r2SCAN meta-GGA predicts that Ru at the Σ11 (113)[1-10] symmetric tilt grain boundary in fcc Cu (one solute atom per 0.85 nm²) (remark: this method missed its lab check) has a segregation energy at the most stable site, relative to a substitutional site in bulk Cu (negative = favorable segregation) of 0.00 eV.